Computed values

Interstitial Zn in 2H-MoS2 (space group P63/mmc) was studied in G0W0@r²SCAN + r²SCAN+rVV10 relaxation energies (remark: a lower state may be missing; not converged with the cell's size; not checked against measurements), where its charge-state transition level (2+/1+) referenced to the VBM equals 0.44 eV and its charge-state transition level (1+/0) referenced to the VBM equals 0.79 eV.
Within LAK on r²SCAN geometries, an O atom (bonded to 1 In and 2 Zn; 3.17 Å from the defect) at interstitial H (charge -1; as H on metal; nearest metals Zn at 1.7 Å, In at 2.1 Å, Ga at 2.2 Å, In at 3.2 Å and In at 3.7 Å) in amorphous In-Ga-Zn oxide (In:Ga:Zn = 4:1:1) (remark: such values missed their lab check; a learned potential made the glass; usually not the lowest form at this charge; includes a lasting rearrangement of the glass) is found to have an electric quadrupole coupling constant C_Q of the O-17 nucleus of 3.41 MHz.
O migration by the interstitial mechanism in TiB2 (space group P6/mmm) (at the highest saddle for diffusion within the (001) plane, O next to 2 B) was studied in DFT-r2SCAN, where its energy ħω of the lower of the two O modes transverse to the diffusion path (frozen lattice) equals 95 meV and its upper local-mode energy ħω_⊥ of oxygen transverse to the path (frozen host) equals 100 meV.
Al on In's site near the interface of amorphous Al2O3 on amorphous In3GaZn2O8 (2.3 Å into the amorphous In3GaZn2O8 from interface 1) was studied in HISS (remark: one site in one model; a metastable level in HSE06; the same calculation in HSE06 missed its lab check), where its (+2/+1) charge transition level above the VBM of amorphous In3GaZn2O8 equals 1.73 eV and its (+1/0) charge transition level above the VBM of amorphous In3GaZn2O8 equals 1.32 eV.
Within transition-state theory on HSE06-D3(BJ)//r²SCAN+rVV10, the reaction Mo(PhEt)(PhEt·H)* + H2 → MoH(PhEt)(PhEt·H)* + H* (with that H on an atom that held the fragment) on amorphous SiO2 with 4.1 OH per nm², carrying the product of O-H* + Mo(PhEt)2 → O-Mo(PhEt)(PhEt·H)* (10 Pa gas pressure, 1.45 nm² cell) (remark: not checked against measurements; a lower path may exist; a product has no bond to the surface, and might desorb; a structure isn't fully relaxed; one patch of a glass that a learned potential made; other bonds change too; the precursor's own reaction is doubtful; the saddle covers only part of the step; the slab has a lower form) is found to have a common logarithm of the rate coefficient for the reverse process (per second) at 250 °C of 2.6.
the reaction CH3CH2CH2C* → CH3CH2CHC* + H* on Si-terminated ZrSi2(021) (axes c < a < b) was studied in rev-vdW-DF2, where its length of the breaking C-H bond in the transition state equals 1.44 Å, its magnitude of the imaginary vibrational wavenumber at the saddle point, slab kept rigid equals 874 cm⁻¹, its net Bader charge on the adsorbate in the activated complex equals -1.48 e and its zero-point vibrational energy correction to the forward reaction barrier equals -0.15 eV.
Within DFT-HSE06, N on O's site in amorphous InGaZnO4 (cooled at 270 K/ps) (at an O site originally bonded to Ga at 1.83 Å, Zn at 2.02 Å, In at 2.14 Å, In at 2.21 Å) (remark: a learned potential made the glass; not checked against measurements, and a related check on crystals missed; one site in one model) is found to have a charge-state transition level (1+/1-) referenced to the VBM of 1.40 eV.
Within CCSD(T)//ωB97X-D3(BJ), the reaction NiS(g) + e⁻ → Ni⁺(g) + S⁻(g) + e⁻ (remark: not checked against measurements; some of this molecule's thresholds have a large triples correction) is found to have a thermochemical threshold E_th(0 K) of 9.04 eV.
the gas-phase reaction Hf(MeCp)2Me(OMe) → Hf(MeCp)2HMe + HCHO was studied in CCSD(T)//PBE0-D3(BJ) (remark: not checked against measurements), where its 298 K reaction enthalpy equals 240.0 kJ mol⁻¹.
the aqueous cleavage of the Si-N bond of SiF3-N(SiH3)2 (a cluster model of silicon nitride) by water (helped by NH3) (3 further explicit waters, etchant at 1 mol/L, associative path) was studied in ωB97M-V/SMD//B3LYP-D4 (remark: this method missed its lab check), where its ΔG_PC relative to isolated reactants (T = 25 °C) equals -64.0 kJ mol⁻¹.
Within r²SCAN+rVV10//rev-vdW-DF2, decomposition of adsorbed CH2NH2 to adsorbed CH2 and adsorbed NH2 on the Ru(10-11) surface (remark: the same calculation in rev-vdW-DF2 missed its lab check) is found to have an intrinsic activation energy of the surface step, from the adsorbed reactant of 1.11 eV.
Within RPBE, nickeline (NiAs) (space group P63/mmc) (remark: not checked against measurements; the lattice has imaginary phonons at 295 K in one or more functionals) is found to have an A_FS (sum of spin-up and spin-down) of 37.2 Å⁻², a v_F (Fermi-surface average) of 6.59 ×10⁵ m/s and a N(E_F) of 0.614 states/(eV atom).
A surface W atom (bonded to 10 W, and to Si of the adsorbate; level with the adsorbate-free surface's top heavy atom) beside reacted Si(OEt)4 (split into C6H15O3Si (on W) and C2H5O (on W)) on pristine W(110) (at a coverage of 0.88/nm²) was studied in r²SCAN+rVV10 (remark: other products may be lower), where its length of the shortest tungsten–tungsten bond equals 2.69 Å, its maximum W–W bond length equals 3.22 Å and its bond length between surface W and adsorbate Si equals 2.50 Å.
Ni5Ga3 (space group Cmmm) (with lattice parameters ordered a < b) was studied in RPBE (remark: not checked against measurements), where its ρλ along the a axis at constant λ equals 11.7 ×10⁻¹⁶ Ω m², its resistivity–mean free path product for transport along b, constant-λ approximation equals 16.2 ×10⁻¹⁶ Ω m², its ρ₀λ product along c (constant mean free path approximation) equals 13.0 ×10⁻¹⁶ Ω m² and its ρλ averaged over directions at constant λ equals 13.4 ×10⁻¹⁶ Ω m².
Within PBEsol + Boltzmann transport with a constant mean free path, Ca4Pd4Si3 (space group C2/c) (structure optimized with r2SCAN, axes chosen so that a > c > b) (remark: the same calculation in r2SCAN missed its lab check) is found to have a direction-averaged ordinary low-field Hall coefficient R_H at 295 K (negative for electrons) of 1.69 ×10⁻¹⁰ m³/C.
Within r²SCAN on r²SCAN+rVV10 geometries, a Cl atom (in ClMoO2; bonded to Mo) of the adsorbed product of the step Si-H* + MoO2Cl2 → Si-MoO2Cl* + HCl on H-capped Si(110) with H bonded 1:1 to the top-layer Si atoms (at a coverage of 0.80/nm²) (remark: the product may have lower forms; less sure, as electrons probably drifted into a level that the hole pulls down) is found to have a Bader charge on core-ionised Cl, counting the hole's positive charge of 0.10 e and a Bader electrons gained by the adsorbate upon core-hole creation (overestimates the charge transfer) of 0.45.
Within harmonic transition-state theory on r²SCAN+rVV10//rev-vdW-DF2, the reaction SiHI3(a) → SiHI2(a) + I(a) on RhSi(011) in the MnP structure with Si termination (axes b < a < c) (remark: the same calculation in rev-vdW-DF2 missed its lab check on barriers; no saddle was found on the path) is found to have a log10 of the reverse rate constant in s⁻¹ at 300 °C, per site at unit coverages of -3.4 and a log10 of the reactive sticking probability at 300 °C of 0.0.
NH2 adsorbed on bare bixbyite In2O3(111) (coverage 0.56 per nm², intact) was studied in rev-vdW-DF2//r²SCAN+rVV10 (remark: not checked against measurements; a self-trapped state could be lower; the gap nearly closes, so it's sensitive to the cell and method; a bond of the surface opens), where its adsorption energy, negative when adsorption is favourable equals -1.79 eV.
The reaction OH* + HexSH → C6H13S* + H2O (HexSH = hexanethiol) on amorphous HfO2 with 6.7×10¹⁴ OH/cm² (10 Pa gas pressure, 1.19 nm² cell) was studied in transition-state theory on rev-vdW-DF2//r²SCAN+rVV10 (remark: this method missed its lab check on sticking probabilities; a higher saddle may lie on the way; an approximate top, which may be no true saddle; one patch of a glass that a learned potential made), where its Arrhenius activation energy of the reaction from the adsorbed state at 250 °C equals 0.33 eV, its log10(k/s⁻¹) from the adsorbed state at 250 °C equals 9.3, its common logarithm of the rate coefficient for the reverse process (per second) at 250 °C equals 11.6 and its log10 γ (γ = reaction probability per collision) at 250 °C equals -0.8.
Interstitial H next to interstitial H in HfZrO4 (space group Pc) (polar orthorhombic phase, Hf and Zr in alternate (001) planes, charge -1, spin 1/2, about C1 symmetry, nucleus: Hf with 7 O at 2.06 to 2.24 Å, 6.36 Å from the atom with the most spin, mean of 2 alike) was studied in DFT-HSE06 (remark: hardly checked against measurements for such a metal; this charge is never the stable one; the isotropic part lacks core polarization), where its principal component of A(¹⁷⁷Hf) with the smallest absolute value equals 16.3 MHz, its intermediate-magnitude principal value of the ¹⁷⁷Hf hyperfine tensor equals 17.2 MHz and its ¹⁷⁷Hf principal hyperfine coupling constant (largest in magnitude) equals 18.2 MHz.
an N vacancy with added 2 F near the interface of Si3N4 on Si(001) (at a depth of 0.1 Å in the Si from interface 1) was studied in DFT-r2SCAN (remark: one site in one model; shallow levels aren't counted), where its charge state of lowest formation energy with E_F at the silicon valence band edge equals 1 e and its thermodynamically stable charge state for E_F at the Si CBM equals 0.00 e.
an isolated pair of neutral O and Mn atoms (lowest electronic state found, spin-unrestricted) was studied in scalar-relativistic MP2 (remark: unlike r2SCAN's), where its N_α − N_β at R = 1.2 Å equals 1.
Randomly placed Al atoms on Nb sites in niobium trialuminide (space group I4/mmm) (tetragonal D022, Nb-site defect fraction 12%, equivalent to 3.1 in every 100 lattice sites) was studied in LDA on PBEsol geometries, where its N(E_F) equals 0.24 states/(eV atom).
gaseous CuCp(NCMe) (name: (acetonitrile)(cyclopentadienyl)copper) was studied in ωB97X-D3(BJ), where its charge on the Cu atom from Hirshfeld population analysis (HPA) equals 0.35 e, its Hirshfeld partial charge on the cyclopentadienyl (Cp) ligand equals -0.46 e and its Hirshfeld charge on the acetonitrile ligand equals 0.11 e.
Within DFT-PBEsol, gold cluster containing 6 atoms, supported on aluminum(111) (no chemical reaction with the support) (remark: the same calculation in r2SCAN+rVV10 missed its lab check; a larger cell may hold a lower, longer shape) is found to have an energy of the heaped or upright form less the flat-lying form of 0.49 eV.
the gas-phase reaction LaCl2(OiPr) → LaCl2 + OiPr was studied in a collision-limit estimate on ωB97M(2)//PBE0-D3(BJ) (remark: not checked against measurements), where its maximum possible log10 k∞ at 200 °C, k∞ in s⁻¹ equals -36.6, its maximum possible log10 k∞ at 300 °C, k∞ in s⁻¹ equals -26.9 and its maximum possible log10 k∞ at 400 °C, k∞ in s⁻¹ equals -20.1.
Within LAK, tetragonal Pt3Al (space group P4/mbm) (geometry optimized at the r²SCAN level) is found to have a ρλ along the a axis at constant λ of 12.6 ×10⁻¹⁶ Ω m², a ρ₀λ product along c (constant mean free path approximation) of 19.2 ×10⁻¹⁶ Ω m² and a resistivity times electron mean free path (same λ for all states, from the directional mean of the conductivity) of 14.3 ×10⁻¹⁶ Ω m².
Fe single atom on pristine GaS monolayer, free-standing was studied in HSE06+rVV10 on r²SCAN+rVV10 geometries (remark: not checked against measurements), where its trans-sheet penetration energy barrier measured from the deepest adsorption or binding site equals 1.52 eV.
the gas-phase dissociative electron attachment e⁻ + AsCl2(NHtBu) → AsCl(NHtBu)⁻ + Cl was studied in B2GP-PLYP-D3(BJ)//ωB97X-D3(BJ) (remark: not checked against measurements), where its thermochemical threshold E_th(0 K) equals 1.92 eV.
Si-Si bond cleavage in Si(SiH3)2(OH)-SiH3 (a cluster model of silicon) by F⁻ in aqueous solution (6 additional explicit water molecules, 1 M etchant, associative pathway, not the lowest path found) was studied in ωB97M-V/C-PCM//B3LYP-D4 (remark: this method missed its lab check), where its Δ‡G at 25 °C (greatest increase from the reactants or any preceding local minimum) equals 63.2 kJ mol⁻¹.
Ti on Au's site at the intrinsic stacking fault on (111) in Au (space group Fm-3m) was studied in RPBE on r²SCAN geometries (remark: not checked against measurements), where its E_seg at the site nearest the fault plane, negative for binding equals 0.069 eV and its segregation energy at the lowest-energy site near the fault (negative = bound) equals 0.009 eV.
Within r²SCAN+rVV10, vacancy-compensated Y-doped Pca2₁ Hf0.5Zr0.5O2, Y on 12.5% of cation sites and vacancies on 3.12% of O sites ((001) layer biaxially strained by +2%, one Hf14Zr14Y4O62 quasirandom cell, no configurational averaging) is found to have a volume per cation of 35.16 Å3, a mean polar displacement of the anions from their fluorite sites of 0.230 Å and a half the trace of the in-plane stress tensor (tensile positive) of 7.6 GPa.